Task: estimate the r2SCAN+rVV10 result for a surface Si atom (bonded to 4 N; 0.7 Å below the surface's top heavy atom; one of 12 alike) of bare β-Si3N4(10-10).
Answer: shortest bond length Si-N 1.62 Å and longest bond length Si-N 1.78 Å